Calculated properties

- hydroxylated β-Ga2O3(010) with 5.8 terminal and 5.8 bridging OH/nm², reaction O-H* + AlCl3 → O-AlCl2* + HCl (first ligand exchange), A = 1.37 nm² per surface cell: rev-vdW-DF2//r2SCAN+rVV10 (remark: r2SCAN+rVV10 missed its lab check on barriers; a lower path may exist; the path ends above the lowest product, and the step's own rise may be far lower; the saddle may be that of another motion) overall barrier (largest rise from any state to a later one, desorption included) 1.37 eV
- H out-diffusion at the Mo(100) surface, 10.1 hydrogen adatoms per square nanometer (8 per cell), all left on the surface but the most weakly bound, which reaches its best buried site no deeper than 2.15 Å from its best site 2.15 to 4.3 Å down: BEEF-vdW on rescaled rev-vdW-DF2 geometries (remark: not checked against measurements) overall barrier (without zero-point energy) 0.21 eV
- amorphous SiO2 with 4.1 F per nm², etch step (*O)SiF3 + CF3(g) → *OCF3 + SiF3(g) (CF3• breaking the last Si-O back bond, from the O side; once the site has reacted with 1 HF), at a site where one Si atom starts bonded to F at 1.56, F at 1.56, F at 1.57, O at 1.60 Å, 1.45 nm² cell: HSE06-D3(BJ)//r2SCAN+rVV10 (remark: this method missed its lab check on barriers; includes a rearrangement after desorption; one patch of a glass that a learned potential made; one site of one small amorphous model; semilocal DFT tends to lower or remove radicals' barriers; the surface is metastable, as it has a lower form) overall barrier (largest rise from any state to a later one, desorption included) 2.47 eV
- inward O diffusion step at the IrAl(110) surface terminated by Al and Ir, weakest-bound atom of a 5.9 atoms/nm² O adlayer (3 per supercell), from its preferred adsorption site to its preferred subsurface site in the top 2.15 Å, others still adsorbed: r2SCAN+rVV10 on rescaled rev-vdW-DF2 geometries (remark: not checked against measurements; the saddle leads to a state with another adatom moved) overall barrier (without zero-point energy) 2.90 eV